Calculated properties

Task: estimate the rev-vdW-DF2 result for the conversion of surface-bound RuCl2(CO)3 and SiH3 into surface-bound RuCl(CO)3 and SiH3Cl on Ru(0001) (remark: this method missed its lab check; only an estimate, as no saddle converged; a reactant or product has no intact minimum).
Answer: activation energy relative to the separately adsorbed reactants 0.90 eV

Task: estimate the optB88-vdW//rev-vdW-DF2 result for the reaction RhCl(PF3)2* + BH2* → Rh(PF3)2* + BH2Cl* on Rh(111) (remark: the same calculation in rev-vdW-DF2 missed its lab check; further bonds break past the saddle).
Answer: activation energy relative to the separately adsorbed reactants 0.47 eV

Task: estimate the r²SCAN+rVV10//rev-vdW-DF2 result for the elementary step CH3N(CH2)CH3* + O* → CH3N(CH2)CH2* + OH* on Mo(110) (remark: the same calculation in rev-vdW-DF2 missed its lab check).
Answer: activation energy relative to the separately adsorbed reactants 1.35 eV

Q: What does rev-vdW-DF2 give for the reaction Ir(MeCp)(chd)* + O* → Ir(chd)* + cyclo[C(CH3)(O)CHCHCHCH]* on Ir(211) (chd: 1,3-cyclohexadiene) (remark: this method missed its lab check; the saddle is only one stage's, and another may be higher; a much lower path may exist; DFT didn't follow the whole path)?
A: The activation energy relative to the separately adsorbed reactants is 3.84 eV.

Q: What does optB88-vdW//rev-vdW-DF2 give for the reaction AlH3I* + TaI4* → TaHI4* + AlH2I* on Al-terminated Al3Ta(110) (remark: the same calculation in rev-vdW-DF2 missed its lab check)?
A: The activation energy relative to the separately adsorbed reactants is 0.87 eV.